DFT results

With r2SCAN-D4//ωB97X-D3(BJ), we obtain for the pre-reaction complex of the gas-phase ligand exchange TaF<sub>5</sub> + SiH<sub>2</sub>I<sub>2</sub> → TaF<sub>4</sub>I + SiH<sub>2</sub>FI (S = 0) (remark: not checked against measurements) an enthalpy at 298 K with respect to the infinitely separated reactants of -24.3 kJ mol⁻¹.

With GGA-PBEsol, we obtain for the band of the O-H stretch of OH bonded to Si (3 modes per cell) at the reacting site before the step O-H* + HfBr4 → O-HfBr3* + HBr on hydroxylated (101) face of α-cristobalite SiO<sub>2</sub> with 4.9 OH nm⁻² present as single silanols (1.6 nm² supercell) (remark: not checked against measurements; rough, from few k-points) an IR band intensity per simulation cell (sum over both field directions parallel to the surface) of 1200 km/mol.

With r2SCAN ΔSCF on r2SCAN+rVV10 geometries, we obtain for a surface O atom (bonded to H and 2 Al, and to In of the adsorbate; donating an H bond to O; 1.3 Å below the adsorbate-free surface's top heavy atom) beside intact adsorbed InCl3 on am-Al<sub>2</sub>O<sub>3</sub> with a surface OH concentration of 7.2 per nm² (surface concentration Γ = 0.90 nm⁻²) (remark: its lab check passed, but had no case like this; one small patch, and a learned potential made the glass; the surface is metastable, as it has a lower form; a bond of the surface opens) an O 1s binding energy (referenced to the vacuum level of the adsorbate-free surface, calibrated to one measured line) of 537.36 eV, an O 1s binding energy shift relative to the substrate peak of 1.33 eV, an initial-state component of the O 1s binding energy shift with respect to the substrate line of 1.12 eV and an O 1s final-state shift vs. the substrate line of 0.21 eV.

With r²SCAN, we obtain for a Si dangling bond (backed by two O and one Ge) near the interface of SiO2 on Ge(001) (1.1 Å from interface 2 on the amorphous SiO<sub>2</sub> side) (remark: one site in one model; one charge is only metastable; the same calculation in HSE06 missed its lab check) a +1/-1 CTL with respect to the VBM of Ge of 0.82 eV.

With r²SCAN, we obtain for a Ga atom (bonded to 4 O; 3.26 Å from the defect) at an O vacancy (charge +2; the missing O was bonded to 2 In, 1 Ga and 1 Zn; nearest metals Zn at 2.0 Å, In at 2.4 Å, Ga at 2.6 Å, In at 2.8 Å and Zn at 3.2 Å) in amorphous InGaZnO4 (cooled at 3 K/ps) (remark: not checked against measurements; a learned potential made the glass; without the cell's charged background, about 0.2 eV higher per unit of positive charge; with the core hole its sign may differ) a Ga 1s binding energy shift without final-state effects, relative to the Ga average in the defect-free film of -0.38 eV and an initial-state chemical shift of the Ga 1s XPS binding energy from the same atom's defect-free value of -0.07 eV.

With ωB97M-V//ωB97X-D3(BJ), we obtain for gaseous Mo(O)H2 (name: dihydridooxomolybdenum) (remark: a ground state's spin is unsure) a Mo 4d character of the added electron's orbital in the geometry-optimised anion of 70 %, a Mo 5s character of the added electron's orbital in the geometry-optimised anion of 26 % and a root-mean-square (RMS) radius of the orbital occupied by the extra electron in the geometry-optimized anion of 1.7 angstrom.

With optB88-vdW//rev-vdW-DF2, we obtain for SiF(CH<sub>3</sub>)<sub>3</sub> on Ru(0001) (remark: the same calculation in rev-vdW-DF2 missed its lab check) a binding energy to the surface (negative if bound) of -0.58 eV and a formation energy relative to CH<sub>4</sub>(g), SiH<sub>4</sub>(g), HF(g) and H<sub>2</sub>(g) of -1.35 eV.

Calculations on Si-N bond breaking by 2 HF (aqueous, Si3N4 cluster model SiF<sub>3</sub>-NHSiH<sub>3</sub>) (1 M pre-complexed etchant, +3 explicit H2O, associative route) with r2SCAN-D4/SMD//B3LYP-D4 (remark: this method missed its lab check) yield a Gibbs free energy of the product complex relative to the separated reactants at 25 °C of -74.1 kJ mol⁻¹.

With r²SCAN, we obtain for the L1_2 Al<sub>3</sub>Sc(111)/O/L1_2 Al<sub>3</sub>Sc(111) junction with 3.5 O atoms/nm² (bottom-to-top order, close-packed directions parallel, both leads aligned) (remark: an idealized interface) a Q<sub>Bader</sub>/A of the O of -6.3 e/nm².

Calculations on the 8-formula-unit perovskite CaTiO<sub>3</sub> cell containing 2 Ta in place of Ti and 1 vacant Ca site (stress-free P1 cell, most stable ordering found, pseudocubic frame with a ≤ b ≤ c) with GGA-PBEsol (remark: not checked against measurements; includes local shifts around the defects) yield a mean Ti polar displacement along the a axis of 0.023 angstrom, a mean Ti polar displacement along the b axis of 0.018 angstrom and a mean polar displacement Δ_Ti along c of 0.090 angstrom.

With RPBE//r2SCAN+rVV10, we obtain for the reaction HCl(g) → HCl(surface, split or whole) on hydroxylated wurtzite ZnO(0001) (5.6 bridging OH/nm²) following adsorption of 1.8 HCl/nm² (surface unit cell of 1.08 nm²) (remark: not checked against measurements; a rebuilt layer, which a real surface needn't reach; the polar slab has an unscreened field) a mean differential reaction energy over the range from zero to this coverage of -1.79 eV and an interval-averaged reaction energy (coverage from 0.9/nm² to the current coverage) of -1.71 eV.

With ωB97M(2)//PBE0-D3(BJ), we obtain for the gas-phase reaction SeCl2 + H2O → SeCl(OH) + HCl (remark: not checked against measurements; the barrier from the reactants' complex may be much higher) a single-step enthalpy barrier at 298 K from separated reactants of 86.2 kJ mol⁻¹.

Calculations on gaseous i-Si4H10 (name: isotetrasilane) with ωB97M-V//ωB97X-D3(BJ) yield a Si 3p character of the added electron's orbital in the geometry-optimised anion of 54 %, a Si 3s character of the added electron's orbital in the geometry-optimised anion of 25 %, a H 1s character of the added electron's orbital in the geometry-optimised anion of 14 %, a portion of the geometry-optimised anion's extra-electron orbital falling outside the shells occupied in the free atoms of 7 % and a root-mean-square (RMS) radius of the orbital occupied by the extra electron in the geometry-optimized anion of 2.7 angstrom.

Calculations on orthorhombic Pca2₁ Hf<sub>0.5</sub>Zr<sub>0.5</sub>O<sub>2</sub> (ε = +1% (biaxial), (001) film, Hf<sub>16</sub>Zr<sub>16</sub>O<sub>64</sub> SQS supercell, uniform P reversal, oxygen moving across the cation planes via a Pbcm structure) with r²SCAN (remark: not checked against measurements) yield an activation barrier for ferroelectric switching of 168.3 meV per formula unit and a half of the polarisation reversal 2P_s along the c-axis of 70.1 μC cm⁻².

With scalar-relativistic CCSD(T), we obtain for an isolated neutral Be–Te atom pair (lowest electronic state found, head-on collision, vs. center-of-mass energy) (remark: not checked against measurements) a minimum internuclear distance at a collision energy of 1000 eV of 0.3747 angstrom and a minimum internuclear distance at a collision energy of 3000 eV of 0.2334 angstrom.

Calculations on an O atom (neighbours Ga at 1.88 Å (which has 4 O), In at 2.21 Å (6 O), In at 2.22 Å (6 O), In at 2.36 Å (6 O)) in amorphous indium-gallium oxide (1:1 In:Ga) (sample 3, generated by quenching, no defect introduced, smeared by 1 eV, energy axis anchored to the peak position measured for ZnO) with r2SCAN with a full core hole (remark: not checked against measurements; a learned potential made the glass) yield a maximum cross-section σ<sub>max</sub> of the 1st of 2 O K-edge absorption peaks of 1.55 Mb and a σ<sub>abs</sub> at O K-edge peak 2 of 2 of 0.82 Mb.

Calculations on the gas-phase reaction HfCp2Cl2 + SiH(OSiH3)3 → Hf(Si(OSiH3)3)CpCl2 + CpH (second reactant: a molecular model of a hydride; surface modeled: silica) with transition-state theory with Eckart tunneling on r2SCAN-D4//ωB97X-D3(BJ) (remark: not checked against measurements) yield a base-10 logarithm of the limiting high-pressure rate constant k<sub>∞</sub> in cm³ molecule⁻¹ s⁻¹ at 100 °C of -48.7, a base-10 logarithm of the limiting high-pressure rate constant k<sub>∞</sub> in cm³ molecule⁻¹ s⁻¹ at 200 °C of -41.9, a base-10 logarithm of the limiting high-pressure rate constant k<sub>∞</sub> in cm³ molecule⁻¹ s⁻¹ at 300 °C of -37.5 and a base-10 logarithm of the limiting high-pressure rate constant k<sub>∞</sub> in cm³ molecule⁻¹ s⁻¹ at 400 °C of -34.3.

Calculations on the dissociation of adsorbed CH<sub>3</sub>NH into adsorbed CH<sub>3</sub> and NH on the Si-terminated C54 TiSi<sub>2</sub>(111) surface with rev-vdW-DF2 yield a C-N separation at the saddle point for the dissociating bond of 2.08 angstrom, an absolute value of the transition-state imaginary frequency, frozen slab of 606 1/cm, a q<sub>Bader</sub>(ads) at the TS of -1.05 e and a ΔZPE‡ (forward) of -0.14 eV.

With LAK on r2SCAN geometries, we obtain for germanium (space group Fd-3m) substitutionally doped with carbon to 3.4×10²⁰ atoms/cm³ (0.781 atomic percent) (periodic dopants in charge state q = 0, undoped lattice parameters from r2SCAN, w/o SOC, CB edge taken as E<sub>c</sub>(L)) (remark: not checked against measurements; other states lie between the host-like edges) a calculated energy gap between the highest occupied and lowest unoccupied bands of the doped cell on the k-point mesh of 0.313 eV.

With r2SCAN + Landauer transport, we obtain for interstitial F at the Σ9 (221)[1-10] symmetric tilt grain boundary in fluorite CoSi2 (0.79 solute atoms per nm²) (remark: this method missed its lab check on pure metals' clean boundaries; the solute changed the boundary's structure; may not be converged) a Δγ<sub>GB</sub> (specific resistance change from the clean GB) of 0.41 fΩ m², a Sharvin-corrected specific resistance of 2.39 fΩ m², an average reflection probability R of 66.0 % and a Landauer conductance per unit area of 0.2760 ×10¹⁵ S/m².

With r2SCAN+rVV10, we obtain for wurtzite GaN doped with Ti (18.8% of cation sites), charge-compensated by cation vacancies (6.25% of cation sites) (cell and ions relaxed to zero stress, one Ga<sub>36</sub>Ti<sub>9</sub>N<sub>48</sub> SQS cell, single ferroelectric domain) (remark: this method missed its lab check) a d33 piezoelectric coefficient of 4.9 pm/V, a d31 piezoelectric coefficient of -1.9 pm/V, a d15 piezoelectric coefficient of -2.2 pm/V and a d<sub>33</sub>,f of a substrate-clamped film along the c axis of 3.64 pm/V.

Calculations on the Pt-rich antiphase boundary on (1 1 1) with displacement vector 1/2[1 0 0] in fluorite PtAl2 with PBEsol + Landauer transport (remark: the same calculation in r2SCAN missed its lab check on pure metals' clean boundaries) yield a Sharvin-corrected specific resistance of 0.742 fΩ m², an average reflection probability R of 40.8 % and a Landauer conductance per unit area of 0.5499 ×10¹⁵ S/m².

Calculations on the metathesis reaction SiBr<sub>4</sub> + AlH<sub>3</sub> → SiHBr<sub>3</sub> + AlH<sub>2</sub>Br in the gas phase with PW6B95-D3(BJ)//ωB97X-D3(BJ) (remark: not checked against measurements) yield an enthalpy of the singlet transition state for step 2 of 2 relative to the separated reactants at 298 K of -8.7 kJ mol⁻¹.

With LAK, we obtain for Nb<sub>4</sub>AlC<sub>3</sub> MAX phase (DFT-r2SCAN optimised crystal structure) a ballistic-limit conductance per cross-sectional area, current crossing the (0001) plane of 0.250 ×10¹⁵ S/m², a ballistic-limit conductance per cross-sectional area, current crossing the (10-10) plane of 0.377 ×10¹⁵ S/m², a ballistic-limit conductance per cross-sectional area, current crossing the (11-20) plane of 0.382 ×10¹⁵ S/m² and a ballistic-limit conductance per cross-sectional area, current crossing the (10-11) plane of 0.376 ×10¹⁵ S/m².

With HSE, we obtain for a Mn-on-Hf substitution (Mn<sub>Hf</sub>) in monoclinic HfO<sub>2</sub> (charge 0, spin 3/2, about C1 symmetry, nucleus: O with 1 Mn at 2.03 Å and 3 Hf at 2.16 to 2.27 Å, 2.03 Å from the atom with the most spin) a ¹⁷O hyperfine coupling (A<sub>xx</sub> + A<sub>yy</sub> + A<sub>zz</sub>)/3 of 1.28 MHz, a ¹⁷O anisotropic HFCC A<sub>aniso</sub> (A∥ = A<sub>iso</sub> + 2A_aniso) of 2.23 MHz, a ¹⁷O quadrupolar coupling constant C<sub>Q</sub> of -3.62 MHz, a nuclear quadrupole coupling asymmetry η of 0.19, a N↑ − N↓ in the atom's Voronoi cell of -0.024 electrons and an atomic s spin population ρ<sub>s</sub> (PAW sphere) of -0.001 electrons.

With transition-state theory on r2SCAN+rVV10, we obtain for the reaction RuCp2 → C10H9Ru* + H* (by C-H scission, with the H going to the surface's N; RuCp2 = bis(cyclopentadienyl)ruthenium) at a full inhibitor layer of 3-hexyne (bound by hexyne → C6H9* + ½ H2; 2.8 per nm²) on bare TiN(100) (1.78 nm² cell, gas at 10 Pa) (remark: not checked against measurements; a spectator ligand has slipped on or left its metal; an unconfirmed saddle; its electronic state is in doubt; the product can fall back, so it assumes a further step that takes 1 s; with estimated vibrations) a lg(r<sub>net</sub> / s⁻¹) per site, competing pathways excluded, T = 150 °C of -39.2, a lg(r<sub>net</sub> / s⁻¹) per site, competing pathways excluded, T = 250 °C of -34.0 and a lg(r<sub>net</sub> / s⁻¹) per site, competing pathways excluded, T = 350 °C of -30.5.

Calculations on the gas-phase dissociation CHI3 → CI3 + H with r2SCAN-D4//ωB97X-D3(BJ) (remark: not checked against measurements) yield a ΔE<sub>diss</sub>(0 K) of 3.63 eV.

Calculations on gaseous Si(NHtBu)4 with PBE0-D3(BJ) yield a dipole moment of 0.01 D, an E(HOMO) of -6.09 eV, a calculated frontier orbital energy gap of 5.79 eV, a zero point energy of 1458.3 kJ mol⁻¹, a standard-state entropy at 298 K of 739 J/(mol K) and a harmonic vibrational frequency of the most intense IR band of 1268 1/cm.

With ωB97M-V/SMD//B3LYP-D4, we obtain for the oxidative attack of aqueous H<sub>2</sub>O<sub>2</sub>, together with NH<sub>3</sub>, on the Ge–Si bond of the SiGe model cluster GeH<sub>2</sub>(SiH<sub>3</sub>)-SiH<sub>3</sub> (3 further explicit waters, etchant at 1 mol/L, its parts already together, an alternative to the lowest path found, multistep oxidation) (remark: this method missed its lab check; ωB97M-V's barriers for Ge and SiGe are far above those from measured etch rates) a ΔG‡(25 °C, largest rise from reactants or any earlier minimum) of 80.3 kJ mol⁻¹.

With ωB97M-V//ωB97X-D3(BJ), we obtain for the gas-phase dissociative electron attachment e⁻ + RuEt → Ru + C2H5⁻ (remark: not checked against measurements; a species has a lower, rearranged form; an atom's spin-orbit lowering may be too small) a minimum energy thermochemically required for the reaction at 0 K of 2.39 eV.

With transition-state theory on rev-vdW-DF2//r2SCAN+rVV10, we obtain for (cyclopentadienyl)tris(dimethylamido)hafnium adsorbed on a full inhibitor layer of acetic acid (bound by AcOH + NH2* → C2H3O2* + NH3; 4.3 per nm²) on a-Si<sub>3</sub>N<sub>4</sub> with 4.3 NH<sub>2</sub>/nm² and 4.3 NH/nm² (1.16 nm² surface unit cell) (remark: not checked against measurements; one patch of a glass that a learned potential made; the slab has a lower form; with estimated vibrations) an E<sub>a</sub>(molecular desorption, 250 °C) in the Arrhenius rate law of 0.65 eV, a base-10 logarithm of the rate constant for desorption of the intact molecule in s⁻¹ at 150 °C of 11.3 and a base-10 logarithm of the rate constant for desorption of the intact molecule in s⁻¹ at 250 °C of 12.8.

With PBE0-D3(BJ), we obtain for the gas-phase reaction Al(dmap)(CH3)2 → Al(CH3N(CH2)CH2CH(CH3)O)(CH3) + CH4 (dmap: 1-dimethylamino-2-propoxide) (remark: not checked against measurements) a reaction enthalpy at 298 K of 102.2 kJ mol⁻¹ and an entropy change on reaction at a temperature of 298 K and a pressure of 1 bar of 134 J/(mol K).